At the r2SCAN+U level, MgVP2O7 [C2] shows an effective electron mass at 5° to the [10−1] direction of 0.47 m₀, an effective mass of electrons along the crystallographic b axis of 0.64 m₀ and an electron m* at 25° relative to the a–b plane normal of 0.73 m₀. At the r2SCAN+rVV10 level, C26H28O2S4 [P-1, no. 2] shows an effective electron mass along a direction 5° from [010] of 0.48 m₀ and an effective mass of electrons along the crystallographic a axis of 3.1 m₀. At the r²SCAN level, CaLiO3Tl [P21/m, no. 11] shows an electron m* at 19° relative to the a–b plane normal of 0.32 m₀, an effective mass of electrons along the crystallographic b axis of 0.39 m₀ and an electron effective mass in a direction tilted 19 degrees from the a axis of 0.42 m₀. According to r2SCAN+rVV10, C11H15N3O6 [P-1, no. 2] has an effective electron mass at 8° to the [1−10] direction of 16 m₀. According to r2SCAN+rVV10, C7H5Br2NO2 [P-1] has an electron effective mass me* at 19° from c of 4.8 m₀ and an electron eff. mass (20° off the (100) normal) of 22 m₀. At the r2SCAN+U level, O9P2SrV2 [Pnma, no. 62] shows an effective mass of electrons along the crystallographic b axis of 39 m₀. According to r2SCAN+rVV10, C18H20O [P-1] has an effective electron mass along a direction 6° from [010] of 8.7 m₀ and an electron effective mass in a direction tilted 2 degrees from the a axis of 17 m₀. According to r²SCAN, Mg3NpO6 [R-3, no. 148] has an electron eff. mass (ab plane) of 24 m₀ and an electron effective mass along c of 25 m₀. At the r2SCAN+rVV10 level, Te2W [P-6m2, no. 187] shows an electron eff. mass (ab plane) of 0.40 m₀ and an electron effective mass along c of 1.2 m₀. According to r²SCAN, AgF6GeK [P312, no. 149] has an electron eff. mass (ab plane) of 0.61 m₀ and an electron effective mass along c of 0.76 m₀. At the r²SCAN level, Na2Si2O5 [P21/c] shows an electron m* at 2° relative to the a–b plane normal of 0.50 m₀ and a me* perpendicular to that axis of 0.51 m₀. According to r2SCAN+U, FeNa4O6Zn [C2, no. 5] has an effective mass of electrons along the crystallographic b axis of 11 m₀ and an effective electron mass at 13° to the [101] direction of 22 m₀. At the r2SCAN+U+rVV10 level, Cl5CoPbRb [C2/c, no. 15] shows an effective mass of electrons along the crystallographic b axis of 8.1 m₀ and an electron effective mass in a direction tilted 9 degrees from the a axis of 16 m₀. According to r²SCAN, Ba3Nb2O9Sr [P-3m1, no. 164] has an electron eff. mass (ab plane) of 0.98 m₀ and an electron effective mass along c of 1.1 m₀. According to r2SCAN+U, Bi2CdCoO6 [P1, no. 1] has an effective electron mass at 25° to the [011] direction of 0.79 m₀, an electron effective mass in a direction tilted 4 degrees from the a axis of 0.83 m₀ and an effective electron mass at 17° to the [01−1] direction of 1.1 m₀. According to r2SCAN+U, CoLa2O6Pd [R-3, no. 148] has an electron eff. mass (ab plane) of 3.1 m₀ and an electron effective mass along c of 2.6 m₀. According to r²SCAN, AgO5PTi [C2/c, no. 15] has an electron effective mass me* at 2° from c of 0.80 m₀, an electron eff. mass (2° off the (100) normal) of 11 m₀ and an effective mass of electrons along the crystallographic b axis of 12 m₀. At the r2SCAN+U level, Ac3LiO9V2 [C2, no. 5] shows an effective mass of electrons along the crystallographic b axis of 0.94 m₀ and an electron m* at 23° relative to the a–b plane normal of 8.7 m₀. At the r2SCAN+U level, Ce3CmV4O16 [C222, no. 21] shows an effective mass of electrons along the crystallographic a axis of 0.66 m₀, an effective mass of electrons along the crystallographic b axis of 1.4 m₀ and an electron effective mass along c of 1.4 m₀. At the r2SCAN+rVV10 level, C14H6Br2S4 [P21/c, no. 14] shows an electron m* at 2° relative to the a–b plane normal of 3.4 m₀, an effective mass of electrons along the crystallographic b axis of 3.6 m₀ and an electron effective mass in a direction tilted 2 degrees from the a axis of 10 m₀. According to r²SCAN, CsF6IrK [P312, no. 149] has an electron eff. mass (ab plane) of 46 m₀ and an electron effective mass along c of 27 m₀. According to r²SCAN, Ba3Ga3N5 [C2/c, no. 15] has an effective mass of electrons along the crystallographic b axis of 0.33 m₀, an electron effective mass in a direction tilted 3 degrees from the a axis of 0.34 m₀ and an electron m* at 3° relative to the a–b plane normal of 0.41 m₀. According to r2SCAN+U, GeNaO5U [C2/c, no. 15] has an electron effective mass along c of 2.3 m₀, an effective mass of electrons along the crystallographic b axis of 4.5 m₀ and an electron effective mass m* parallel to the reciprocal axis a* of 6.9 m₀. According to r2SCAN+rVV10, CsDyS4Si [P212121, no. 19] has an effective mass of electrons along the crystallographic b axis of 0.84 m₀ and an effective mass of electrons along the crystallographic a axis of 1.4 m₀. At the r2SCAN+rVV10 level, C5H12N2O [C2/c] shows an effective electron mass at 14° to the [101] direction of 0.67 m₀, an effective mass of electrons along the crystallographic b axis of 1.1 m₀ and an effective electron mass at 17° to the [10−1] direction of 2.1 m₀. At the r²SCAN level, AgZnScF6 [P-31c] shows an electron eff. mass (ab plane) of 0.58 m₀ and an electron effective mass along c of 0.61 m₀. According to r²SCAN, thermessaite (AlF3K2O4S) has an electron effective mass along c of 0.53 m₀, an effective mass of electrons along the crystallographic b axis of 0.56 m₀ and an effective mass of electrons along the crystallographic a axis of 0.56 m₀. According to r²SCAN, NaInCr2O8·2H2O [C2/m, no. 12] has an effective mass of electrons along the crystallographic b axis of 3.5 m₀, an electron m* at 7° relative to the a–b plane normal of 3.8 m₀ and an electron effective mass in a direction tilted 7 degrees from the a axis of 5.7 m₀. According to r²SCAN, CsTh2(PO4)3 [C2/c] has an electron effective mass me* at 14° from c of 20 m₀, an effective mass of electrons along the crystallographic b axis of 35 m₀ and an electron eff. mass (14° off the (100) normal) of 50 m₀. According to r2SCAN+rVV10, ordered Cd0.8Zn0.2Te [R3m, no. 160] has an electron eff. mass (ab plane) of 0.10 m₀ and an electron effective mass along c of 0.12 m₀. According to r²SCAN, Sr2LuRuO6 [P21/c] has an effective mass of electrons along the crystallographic b axis of 0.57 m₀ and an effective mass of electrons along the crystallographic a axis of 0.68 m₀. According to r2SCAN+rVV10, Ba2MnSe2Te [Pnma, no. 62] has an effective mass of electrons along the crystallographic b axis of 0.49 m₀, an effective mass of electrons along the crystallographic a axis of 0.71 m₀ and an electron effective mass along c of 0.81 m₀.